Calculated properties

r2SCAN + T-matrix and Boltzmann transport gives the Znᵢ defect in β-Ga₂O₃ (N_defect = 1e20 cm^-3, charge state +2, free-carrier scattering omitted) (remark: this method missed its lab check on dopants that give free carriers; the defect's scattering is probably a little low; the longest shear waves are probably too slow) a mode-averaged phonon-defect scattering rate at ν = 1 THz of 1.2 ns⁻¹.

r2SCAN + T-matrix and Boltzmann transport gives the Cᵢ defect in wurtzite ZnO [P6₃mc, hexagonal] (q = +1, 1 unpaired spin, defect density 1e20 cm⁻³, without phonon-carrier scattering) (remark: this method missed its lab check on dopants that give free carriers; the defect's scattering is probably a little low; leaves out scattering by the defect's spin or reorientation; the longest shear waves are probably too slow; rough, as an atom is too loosely held to be harmonic) a mode-averaged phonon-defect scattering rate at ν = 0.5 THz of 0.084 ns⁻¹ and a mode-averaged phonon-defect scattering rate at ν = 1 THz of 0.97 ns⁻¹.

r2SCAN + T-matrix and Boltzmann transport predicts that interstitial Ti in BN [F-43m] (neutral, 1e20 defects/cm³) (remark: this method missed its lab check) has a mode-averaged phonon-defect scattering rate at ν = 3 THz of 0.81 ns⁻¹, a mode-averaged phonon-defect scattering rate at ν = 4 THz of 2.9 ns⁻¹, a mode-averaged phonon-defect scattering rate at ν = 6 THz of 27 ns⁻¹, a mode-averaged phonon-defect scattering rate at ν = 8 THz of 320 ns⁻¹, a mode-averaged phonon-defect scattering rate at ν = 12 THz of 220 ns⁻¹ and a mode-averaged phonon-defect scattering rate at ν = 16 THz of 240 ns⁻¹.

PBEsol (partly with r2SCAN force constants) + T-matrix and Boltzmann transport gives the Na_{Zn} defect in rhombohedral ZnInGaO₄ [R3m, rhombohedral] (ordered approximant, net defect charge -1 e, 1×10²⁶ defects/m³, e-ph scattering omitted) (remark: the same calculation in r2SCAN missed its lab check on dopants that give free carriers; the defect's scattering is probably a little low; the change in the bonds probably reaches beyond the atoms calculated; the real, disordered material conducts heat much less well) a mode-averaged phonon-defect scattering rate at ν = 0.5 THz of 0.020 ns⁻¹, a mode-averaged phonon-defect scattering rate at ν = 1 THz of 0.30 ns⁻¹ and a mode-averaged phonon-defect scattering rate at ν = 1.5 THz of 1.8 ns⁻¹.

PBEsol (partly with r2SCAN force constants) + T-matrix and Boltzmann transport predicts that the Crᵢ defect in 3C-SiC (charge state +1, 5 unpaired electrons, free-carrier scattering neglected, defect concentration 1 × 10²⁰ cm⁻³) (remark: the same calculation in r2SCAN missed its lab check on dopants that give free carriers; the defect's scattering is probably a little low; leaves out scattering by the defect's spin or reorientation) has a mode-averaged phonon-defect scattering rate at ν = 2 THz of 0.43 ns⁻¹, a mode-averaged phonon-defect scattering rate at ν = 3 THz of 2.8 ns⁻¹, a mode-averaged phonon-defect scattering rate at ν = 4 THz of 12 ns⁻¹, a mode-averaged phonon-defect scattering rate at ν = 6 THz of 160 ns⁻¹, a mode-averaged phonon-defect scattering rate at ν = 8 THz of 160 ns⁻¹ and a mode-averaged phonon-defect scattering rate at ν = 12 THz of 120 ns⁻¹.